Simulation summary

alpha-quartz SiO2 [P3221], vacancy of Si next to interstitial H, charge -2, spin 1/2, about C1 symmetry, nucleus: O with 1 Si at 1.64 Å, with the most spin by r2SCAN on HSE06 geometries (remark: in a test radical the isotropic part was over 25% off the all-electron value) -> isotropic ¹⁷O hyperfine coupling a -98.2 MHz, axial ¹⁷O hyperfine coupling b (A∥ = a + 2b) -132 MHz
β-Ga2O3 [C2/m], Mg on Ga's site, charge +1, spin 1, on the Ga site with 6 O at a mean 2.00 Å, about C1 symmetry, nucleus: O with 3 Ga at 1.90 to 2.05 Å, 4.64 Å from the atom with the most spin by HSE06 -> isotropic ¹⁷O hyperfine coupling a -35.3 MHz, axial ¹⁷O hyperfine coupling b (A∥ = a + 2b) -32.1 MHz, quadrupole coupling eQVzz/h of ¹⁷O -2.63 MHz, field-gradient asymmetry η 0.20, net spin on the atom (in its Voronoi cell) 0.391 electrons, net s spin on the atom (in its PAW sphere) 0.011 electrons
monoclinic HfO2, phosphorus replacing oxygen, charge +2, spin 1/2, on the O site with 3 Hf at a mean 2.08 Å, about C1 symmetry, nucleus: O with 4 Hf at 2.04 to 2.27 Å, 2.55 Å from the atom with the most spin by r2SCAN on HSE06 geometries (remark: this charge is never the stable one; in a test radical the isotropic part was over 25% off the all-electron value) -> isotropic ¹⁷O hyperfine coupling a -13.1 MHz, axial ¹⁷O hyperfine coupling b (A∥ = a + 2b) -3.65 MHz
wurtzite ZnO [P63mc], N on O's site next to a vacancy of Zn, charge -2, spin 1/2, about Cs symmetry, nucleus: O with 3 Zn at 1.88 Å, 3.64 Å from the atom with the most spin by DD-PBE0 on HSE06 geometries -> isotropic ¹⁷O hyperfine coupling a -1.18 MHz, axial ¹⁷O hyperfine coupling b (A∥ = a + 2b) -0.84 MHz, quadrupole coupling eQVzz/h of ¹⁷O 4.39 MHz, net spin on the atom (in its Voronoi cell) 0.004 electrons
monoclinic InGaZnO4 [P2/m], manganese replacing gallium, Ga and Zn ordered in rows, charge +2, spin 1, about Cs symmetry, nucleus: O with 1 Mn at 1.67 Å and 2 Zn at 2.12 Å, 1.67 Å from the atom with the most spin by DD-PBE0 on HSE06 geometries -> isotropic ¹⁷O hyperfine coupling a -4.10 MHz, axial ¹⁷O hyperfine coupling b (A∥ = a + 2b) -13.2 MHz, quadrupole coupling eQVzz/h of ¹⁷O 7.31 MHz, net spin on the atom (in its Voronoi cell) -0.018 electrons
monoclinic ZrO2 [P21/c], iron replacing zirconium, charge 0, spin 2, about C1 symmetry, nucleus: O with 1 Fe at 2.03 Å and 2 Zr at 2.08 to 2.14 Å, 2.03 Å from the atom with the most spin by PBEsol on HSE06 geometries (remark: the ground state is unsure) -> isotropic ¹⁷O hyperfine coupling a -18.0 MHz, axial ¹⁷O hyperfine coupling b (A∥ = a + 2b) -3.47 MHz, quadrupole coupling eQVzz/h of ¹⁷O -2.45 MHz, net spin on the atom (in its Voronoi cell) 0.194 electrons
Si2N2O [Cmc21], interstitial H next to interstitial H, charge +1, spin 1/2, about C1 symmetry, nucleus: O with 2 Si at 1.62 to 1.63 Å, 2.22 Å from the atom with the most spin by DD-PBE0 on HSE06 geometries (remark: this charge is never the stable one) -> isotropic ¹⁷O hyperfine coupling a -29.0 MHz, axial ¹⁷O hyperfine coupling b (A∥ = a + 2b) -7.18 MHz, quadrupole coupling eQVzz/h of ¹⁷O -5.33 MHz, net spin on the atom (in its Voronoi cell) 0.038 electrons
monoclinic HfZrO4 [Pc], iron replacing hafnium, polar orthorhombic phase, Hf and Zr in alternate (001) planes, charge 0, spin 3, about C1 symmetry, nucleus: O with 1 Fe at 2.07 Å, 1 Hf at 2.11 Å and 2 Zr at 2.13 to 2.25 Å, 2.07 Å from the atom with the most spin by HSE06 (remark: a lower, rearranged state exists) -> isotropic ¹⁷O hyperfine coupling a -8.73 MHz, axial ¹⁷O hyperfine coupling b (A∥ = a + 2b) -2.84 MHz, quadrupole coupling eQVzz/h of ¹⁷O -0.90 MHz, field-gradient asymmetry η 0.88, net spin on the atom (in its Voronoi cell) 0.103 electrons, net s spin on the atom (in its PAW sphere) 0.007 electrons
bixbyite In2O3 [Ia-3], indium vacancy adjacent to zinc replacing indium, charge -1, spin 1/2, on the In site with 6 O at a mean 2.18 Å and the In site with 6 O at a mean 2.19 Å, about C1 symmetry, nucleus: O with 1 Zn at 2.13 Å and 3 In at 2.17 to 2.20 Å, 2.88 Å from the atom with the most spin by HSE06 -> isotropic ¹⁷O hyperfine coupling a -4.02 MHz, axial ¹⁷O hyperfine coupling b (A∥ = a + 2b) -2.54 MHz, net spin on the atom (in its Voronoi cell) 0.013 electrons, net s spin on the atom (in its PAW sphere) 0.001 electrons, net p spin on the atom (in its PAW sphere) 0.012 electrons
theta-Al2O3, oxygen–aluminum divacancy, charge +1, spin 1, on the Al site with 4 O at a mean 1.77 Å and the O site with 3 Al at a mean 1.83 Å, about C1 symmetry, nucleus: O with 2 Al at 1.89 to 1.90 Å, with the most spin by HSE06 -> isotropic ¹⁷O hyperfine coupling a -23.3 MHz, axial ¹⁷O hyperfine coupling b (A∥ = a + 2b) -66.8 MHz, quadrupole coupling eQVzz/h of ¹⁷O -15.6 MHz, field-gradient asymmetry η 0.23, net spin on the atom (in its Voronoi cell) 0.908 electrons, net s spin on the atom (in its PAW sphere) 0.013 electrons
4H-SiC [P63mc], As on Si's site next to O on C's site, 4H polytype, charge +2, spin 1/2, on the hexagonal site of C and the quasi-cubic site of Si, about Cs symmetry, nucleus: O with 3 Si at 1.84 to 1.85 Å, part of the defect, 2.56 Å from the atom with the most spin by PBEsol on HSE06 geometries -> isotropic ¹⁷O hyperfine coupling a -106 MHz, axial ¹⁷O hyperfine coupling b (A∥ = a + 2b) -12.9 MHz, quadrupole coupling eQVzz/h of ¹⁷O 5.61 MHz, net spin on the atom (in its Voronoi cell) 0.107 electrons
rutile TiO2 [P42/mnm], Al on Ti's site next to a vacancy of O, charge 0, spin 1/2, about C1 symmetry, nucleus: O with 1 Al at 1.76 Å and 2 Ti at 1.84 to 2.01 Å, 2.01 Å from the atom with the most spin by PBEsol on HSE06 geometries -> isotropic ¹⁷O hyperfine coupling a 2.74 MHz, axial ¹⁷O hyperfine coupling b (A∥ = a + 2b) -0.88 MHz, quadrupole coupling eQVzz/h of ¹⁷O 1.15 MHz, net spin on the atom (in its Voronoi cell) 0.007 electrons
hexagonal La2O3 [P-3m1], interstitial H next to interstitial H, charge -1, spin 1/2, about C2 symmetry, nucleus: O with 4 La at 2.36 to 2.45 Å and 1 H at 2.46 Å, 2.46 Å from the atom with the most spin, mean of 2 alike by r2SCAN on HSE06 geometries (remark: this charge is never the stable one; in a test radical the isotropic part was over 25% off the all-electron value) -> isotropic ¹⁷O hyperfine coupling a -14.3 MHz, axial ¹⁷O hyperfine coupling b (A∥ = a + 2b) -10.1 MHz